Calculated properties

Crystal; Symmetry; Case; Method; Remark; Result
interstitial H atom close to the interface between Al2O3 and 4H-SiC(0001); -; d = 2.4 Å into a-Al2O3, interface 2 (4H-SiC C face, (000-1)), 1O bonded at charge +1, 2Al bonded at charge -1; HSE06; "one site in one model; one charge is only metastable; the H stays a proton, with its electrons on the stack's own atoms; its depth differs with its charge; this method missed its lab check; includes rebonding"; "optical charge-transition level from charge 0 to +1, relative to the 4H-SiC VBM 0.98 eV; relaxation energy after the vertical transition from charge 0 to +1 2.92 eV; ΔQ = (Σ mi ΔR_i²)^½ between charge states +1 and 0 14.3 amu^½ Å"
neutral Al–N bond hydrolysis in AlF2(H2O)–NHAl(OH)2(H2O) (AlN cluster model) in water; -; hydrolysis in pure water, 3 additional explicit water molecules; ωB97M-V/C-PCM//B3LYP-D4; "this method missed its lab check; the metal has fewer neighbors than in many solids, so may react far more easily than its film; the metal may hold too few waters; ωB97M-V's barriers on metals are below measured ones; forms with a further bridge, which can be much lower, were left out"; "Gibbs free energy barrier at 25 °C (largest rise from the reactants or any preceding minimum) 54.7 kJ mol⁻¹; log10 of the pseudo-first-order Eyring rate constant per bond in s⁻¹ at 25 °C in pure water 3.2"
amorphous indium gallium zinc oxide with an atomic ratio of In:Ga:Zn = 3:1:2; -; "O atom (bonded to 4 In; 3.78 Å from the defect) at interstitial H (charge +1; as a hydroxyl; nearest metals Ga at 2.3 Å, In at 2.7 Å, In at 2.7 Å, In at 2.9 Å and In at 2.9 Å)"; r²SCAN; "such values missed their lab check; a learned potential made the glass; includes a lasting rearrangement of the glass"; "¹⁷O quadrupolar coupling constant C_Q 2.65 MHz; electric field gradient asymmetry parameter 0.82"
m-hafnium(IV) oxide; -; C–Cu defect pair (C_O–Cu_i), charge 0, spin 1/2, on the O site with 4 Hf at a mean 2.20 Å, about C1 symmetry, nucleus: C with 1 Cu at 1.87 Å and 4 Hf at 2.20 to 2.33 Å, part of the defect and with the most spin; HSE06; -; "¹³C hyperfine tensor eigenvalue with the smallest absolute value -14.8 MHz; A(¹³C) principal value (second largest in magnitude) -15.7 MHz; largest-magnitude principal value of the ¹³C hyperfine tensor 145 MHz; core contribution to A_iso(¹³C) -61.8 MHz"
Pca2₁ Hf0.5Zr0.5O2 with Ba on 6.25% and W on 6.25% of the cation sites; -; unstressed, one Hf14Zr14Ba2W2O64 SQS, uniform polarization inversion, polar → tetragonal → reversed polar; r²SCAN+rVV10; the tetragonal structure is distorted; "mean anion displacement relative to the cations 0.477 angstrom; mean effective charge of an anion over its switching displacement -1.95 e"
α-AlF3, (11-20) surface; -; reaction Al(CO)2* + 3 F* → Al vacancy + AlF3(CO)2(g) at a top Al atom (originally bonded to 5 F), in-plane supercell area: 1.39 nm2; rev-vdW-DF2//r²SCAN+rVV10; "not checked against measurements; a state may be metastable"; energy change on desorption of the etch product 3.18 eV
SiC; P63mc; 6H polytype, in shear on (10-10) along [-12-10], other stresses relaxed; r²SCAN; -; "shear force per unit deformed area at 21% shear strain 34.7 GPa; shear force per unit deformed area at 24.5% shear strain 37.1 GPa; shear force per unit deformed area at 28% shear strain 38.2 GPa; shear force per unit deformed area at 31.5% shear strain 38.2 GPa; shear force per unit deformed area at 35% shear strain 36.9 GPa"
3-atom Mn nanocluster on adsorbate-free beta-Mo2N(001); -; -; PBEsol; "the same calculation in r2SCAN+rVV10 missed its lab check; reactions weren't searched for, so a lower one may exist"; energy of the surface-bond-breaking configuration relative to the lowest-energy intact configuration -0.68 eV
tetragonal (P42/nmc) Hf0.25Zr0.75O2 with Ti on 6.25% of the cation sites; -; stress-free, one quasi-random Zr23Hf7Ti2O64 cell; PBEsol; not checked against measurements; "pseudocubic short-axis length 5.055 angstrom; length of the middle pseudocubic axis 5.055 angstrom; longest pseudocubic lattice parameter 5.183 angstrom"
c-boron nitride; -; Mn-for-B substitution (Mn_B), charge +1, spin 1/2, about D2d symmetry, nucleus: B with 4 N at 1.54 to 1.57 Å, 2.62 Å from the atom with the most spin, mean of 8 alike; r²SCAN on HSE06 geometries; in a test radical the isotropic part was over 25% off the all-electron value; "¹¹B Fermi contact term A_iso 3.64 MHz; ¹¹B anisotropic hyperfine constant b (A∥ = a + 2b) 1.50 MHz"
gas-phase proton-transfer reaction Si(CH3)(OCH3)3 + CH3OH → Si(OCH3)4 + CH4; -; -; transition-state theory with Eckart tunneling on ωB97M-V//ωB97X-D3(BJ); this method missed its lab check on rates; "log₁₀[k∞(100 °C)/(cm³ molec⁻¹ s⁻¹)] -38.1; log₁₀[k∞(200 °C)/(cm³ molec⁻¹ s⁻¹)] -33.4; log₁₀[k∞(300 °C)/(cm³ molec⁻¹ s⁻¹)] -30.3; log₁₀[k∞(400 °C)/(cm³ molec⁻¹ s⁻¹)] -28.0"
gaseous Ge(Me-amd)2; -; name: bis(N,N'-dimethylacetamidinato)germanium; ωB97M-V//ωB97X-D3(BJ); -; "contribution of nitrogen 2p atomic orbitals to the molecular orbital that loses an electron on vertical ionization 31 %; contribution of germanium 4p atomic orbitals to the molecular orbital that loses an electron on vertical ionization 30 %; contribution of germanium 4s atomic orbitals to the molecular orbital that loses an electron on vertical ionization 23 %; contribution of carbon 2p atomic orbitals to the molecular orbital that loses an electron on vertical ionization 8 %; RMS radius of the vertically ionized orbital 2.1 angstrom"
a single Pt adatom on Ir(110); -; -; PBEsol; the same calculation in r2SCAN+rVV10 missed its lab check on metal adatoms; Eb of the adatom relative to the free atom (negative = bound) -6.629 eV
alpha-aluminum(III) oxide; -; Ag-for-Al substitution (Ag_Al), charge 0, spin 1, about C3 symmetry, nucleus: Ag with 6 O at 2.04 to 2.13 Å, part of the defect and with the most spin; HSE06; "transition-metal guests' couplings missed their lab check; the orbital term is left out, and may be large"; ¹⁰⁷Ag dipolar hyperfine coupling T (A∥ = a_iso + 2T) 1.61 MHz
interstitial N in the Mo(100) subsurface; -; N in its lowest-energy position at 2.15–4.3 Å depth, 1.3 atoms nm⁻²; r²SCAN+rVV10 on rescaled rev-vdW-DF2 geometries; "the same calculation in rev-vdW-DF2 missed its lab check on pure metals; reference state: run without spin, though it may be magnetic"; energy relative to adsorbed N 2.61 eV
β-ZrF4(100) bearing one additional ZrF4 unit; -; reaction Zr(tfac)4* → Zr(tfac)4(g) (tfac = trifluoroacetylacetonate) at the added Zr atom (originally bonded to 6 F), in-plane supercell area: 1.54 nm2; HSE06-D3(BJ)//r²SCAN+rVV10; "not checked against measurements; a state may be metastable; crowded by its periodic images"; energy change on desorption of the etch product 1.78 eV
cobalt disilicide; Fm-3m, no. 225; mode I cleavage on (210), fluorite, interlayer spacing at the cut 0.59 Å, complementary Co and Si terminations; r²SCAN; "not checked against measurements; r2SCAN probably overstates the clean faces' magnetism"; "ideal work of separation to form two surfaces relaxed with (1×1) periodicity 4.31 J/m^2; rigid decohesion energy (sum over both surfaces, no relaxation) 4.70 J/m^2; peak tensile stress in unrelaxed cleavage 31.2 GPa; displacement jump at peak traction 0.52 angstrom; rigid separation energy per cut bond 0.66 eV"
MgO; Fm-3m; B on Mg's site next to a vacancy of Mg, charge -1, Cs symmetry, local vibrational mode: the 3rd highest of 4, mainly a stretch of O-B; r²SCAN; its lab check passed, but had no case like this; "ν_harm 828 cm-1; harmonic vibrational frequency with the defect's ¹¹B replaced by ¹⁰B 832 cm-1"
amorphous gallium zinc oxide with an atomic Ga:Zn ratio of 1:2; -; "Ga atom (bonded to 4 O; 3.40 Å from the defect) at an O vacancy holding one H (charge -1; as H on metal; the missing O was bonded to 2 Ga and 1 Zn; nearest metals Zn at 1.8 Å, Ga at 1.9 Å, Ga at 2.1 Å, Zn at 2.7 Å and Ga at 3.4 Å)"; LAK on r²SCAN geometries; "such values missed their lab check; a learned potential made the glass; metals trap two of the electrons, and in HSE06 such forms are almost never as stable as charge +1"; ⁷¹Ga quadrupole coupling constant (C_Q) -11.8 MHz
cubic gallium monoarsenide; -; As–H defect pair (As_Ga–H_i), charge 0, spin 1/2, about C3v symmetry, nucleus: As with 1 H at 1.56 Å and 3 As at 2.52 Å, part of the defect, 2.52 Å from the atom with the most spin; r²SCAN on HSE06 geometries; "this charge is never the stable one; the isotropic part lacks core polarization; in a test radical the isotropic part was over 25% off the all-electron value"; "isotropic part of the ⁷⁵As hyperfine interaction 2522 MHz; axial component T of the As-75 hyperfine tensor (A∥ = a_iso + 2T) 29.3 MHz"
ZnO(10-10) (wurtzite), fluorinated, 11.9 F per square nanometre; -; "C atom (bonded to 3 H and C; one of 2 alike) of intact adsorbed acetylacetone (enol), surface concentration Γ = 0.75 nm⁻²"; PBEsol ΔSCF on r²SCAN+rVV10 geometries; "not checked against measurements; the surface is metastable, as it has a lower form; at best metastable, as a reacted form is lower; a bond of the surface opens"; core-level C 1s binding-energy shift relative to C bonded to 3 H and C in gaseous Hacac, a mean over 2 such atoms 0.29 eV
amorphous indium zinc oxide with an atomic In:Zn ratio of 1:3; -; "Zn atom (bonded to 3 O; to 4 O without the defect; 2.25 Å from the defect) at an O vacancy with one H 3.4 Å away (charge -1; as H on metal; the missing O was bonded to 3 In and 1 Zn; the metals nearest to the vacant site are In at 1.7 Å, Zn at 2.0 Å, Zn at 2.2 Å, Zn at 2.7 Å and Zn at 3.0 Å)"; HSE06 on r²SCAN geometries; "such values missed their lab check; a learned potential made the glass; it may ionize in a larger cell; metals trap two of the electrons, and in HSE06 such forms are almost never as stable as charge +1"; C_Q(⁶⁷Zn) 47.1 MHz
interstitial F at the coincidence interface of B20 CoSi(001) with TiN(001); -; one impurity atom per 0.77 nm², near-coincidence match of 4:9 surface cells, in-plane rotation 0°, misfit accommodated by straining TiN -2.4% and -2.4%; r²SCAN; "not checked against measurements; an idealized interface, with no sites tried inside the TiN; r2SCAN probably overstates its magnetism; may not be fully relaxed; the host has moments that may be an artifact; the interface was relaxed in a higher electronic state"; ground-state-site segregation energy from an interstitial site in bulk CoSi (negative if energetically favourable) -4.61 eV
amorphous indium gallium zinc oxide with an atomic ratio of In:Ga:Zn = 3:2:1; -; O atom (bonded to 1 In, 1 Ga and 1 Zn at 1.94 to 2.03 Å), defect-free quenched configuration #3; LAK on r²SCAN geometries; "such values missed their lab check; a learned potential made the glass"; ¹⁷O quadrupolar coupling constant C_Q 3.44 MHz
amorphous indium zinc oxide with an atomic In:Zn ratio of 1:5; -; "O atom (of a hydroxyl; neighbours Zn at 1.92 Å (which has 4 O), Zn at 1.93 Å (3 O); H at 0.994 Å; 0.99 Å from the defect) at interstitial H (charge -1; as a hydroxyl; nearest metals Zn at 2.5 Å, Zn at 2.5 Å, Zn at 2.5 Å, Zn at 2.6 Å and Zn at 3.1 Å)"; r²SCAN; "such values missed their lab check; a learned potential made the glass; it may ionize in a larger cell; metals trap two of the electrons, and in HSE06 such forms are almost never as stable as charge +1"; "¹⁷O quadrupolar coupling constant C_Q -4.90 MHz; electric field gradient asymmetry parameter 0.86"
thermal atomic layer deposition of NiSi on the Ni/Si-terminated NiSi(111) surface using Ni(Me-amd)_2, followed by SiCl4 and then H2; -; doses: 10 Pa for 2 s then 100 Pa for 10 s then 100 Pa for 10 s, with 5 s purges, Me-amd: N,N'-dimethylacetamidinate; a mean-field microkinetic model on r²SCAN+rVV10//rev-vdW-DF2 (worse than guessing on published processes); "this model missed its lab check; growth from the precursor alone may be false; the precursor already loosens a ligand as it lands; the model has no sink for the precursor's carbon, so any that stays limits growth; unlimited, CVD-like growth from an endless supply of gas, off the film's composition, with solid C favoured; not yet steady"; "net Ni loading per cycle at T = 200 °C 3.9 atoms/nm²; net Si loading per cycle at T = 200 °C 0.00 atoms/nm²"
Si(100) 2×1 with both atoms of every dimer bearing one Cl; -; "etch step F(g) → F (on the site's own Si), with the surface's Si-Si (the named bond) parted (the first reaction of F• near the Si-Si back bond of (*Si)2SiCl2; once the site has reacted with 1 Cl2), in-plane supercell area: 1.18 nm2"; HSE06-D3(BJ)//r²SCAN+rVV10; "not checked against measurements; includes the strain of a crowded layer; its electronic state is in doubt"; ΔE from the separated reactants to the product -4.33 eV
amorphous indium zinc oxide with an atomic In:Zn ratio of 1:2; -; "O atom (bonded to 2 In and 2 Zn; 3.61 Å from the defect) at an O vacancy (charge +2; the missing O was bonded to 4 Zn; nearest metals Zn at 2.0 Å, Zn at 2.4 Å, Zn at 2.8 Å, Zn at 2.8 Å and Zn at 3.1 Å)"; LAK on r²SCAN geometries; "such values missed their lab check; a learned potential made the glass; includes a lasting rearrangement of the glass"; ¹⁷O quadrupolar coupling constant C_Q 3.13 MHz
reaction Ru(CH2CHCH2)2(cod)* → Ru(cyclo[CCH2CH2CHCHCH2CH2CH])(CH2CHCH2)2* + H* on Ru(0001) precovered with 7.5 O per nm²; -; 1.59 nm² cell, cod: 1,5-cyclooctadiene; optB88-vdW//rev-vdW-DF2; "the same calculation in rev-vdW-DF2 missed its lab check on clean surfaces' barriers; the barrier may be too high, as the path starts above the reactants' lowest state"; "energy barrier for the surface reaction from the adsorbed initial state 1.47 eV; coverage-induced shift of the transition-state energy from its clean-surface value, both relative to the gas phase 0.42 eV"
tetragonal strontium titanium trioxide; -; Rh-for-Ti substitution (Rh_Ti), charge +1, spin 1, about C1 symmetry, nucleus: O with 1 Ti at 1.93 Å, 1 Rh at 1.99 Å and 2 Sr at 2.67 to 2.70 Å, 1.99 Å from the atom with the most spin; r²SCAN on HSE06 geometries; some of the distortion may be the host's own; "quadrupolar coupling constant χ of oxygen-17 -5.33 MHz; integrated spin magnetization in the atom's Voronoi volume 0.026 electrons"
α-cristobalite SiO2(101) with 4.9 single silanols per nm²; -; "band of the B-O stretch of OH bonded to B (mixed with the B-O stretch of O bonded to B and Si; one mode per cell) at the reacting site after the step B-O-H* + Hf(NMe2)4 → B-O-Hf(NMe2)3* + HNMe2 (earlier: BCl3 binds at O-H and loses Cl as HCl, then H2O replaces the grafted group's Cl with OH, releasing HCl (twice)), 1.6 nm² cell"; rev-vdW-DF2; the product may have lower forms; avg. bond length (stretching bonds) 1.395 angstrom
aqueous [Ru(CH2N5)(CH3N5)(OH)2(H2O)2]; -; "octahedral, doublet, ligand bound by 2 ring N, protonated at ring N; ligand, in any protonation state: 5-aminotetrazolate"; B3LYP-D4/C-PCM with no outer waters; -; "distance from the most positive H to its bonded O atom 0.972 angstrom; vibrational zero-point energy 518.8 kJ mol⁻¹; CN_Ru 6"